Computed values

amorphous Ga-Zn oxide (Ga:Zn = 2:1), O atom (bonded to 1 Ga and 2 Zn; 2.68 Å from the defect) at an O vacancy with one H 3.4 Å away (charge +1; as H on metal; the missing O was bonded to 2 Ga and 1 Zn; the metals nearest to the vacant site are Ga at 1.7 Å, Ga at 2.0 Å, Zn at 2.1 Å, Ga at 3.3 Å and Zn at 3.4 Å) by r2SCAN (remark: not checked against measurements; a learned potential made the glass; without the cell's charged background, about 0.2 eV higher per unit of positive charge; with the core hole its sign may differ) => initial-state O 1s core-level binding energy shift relative to the O average in the defect-free film -0.52 eV, defect-induced initial-state shift in the O 1s binding energy of the same atom -0.10 eV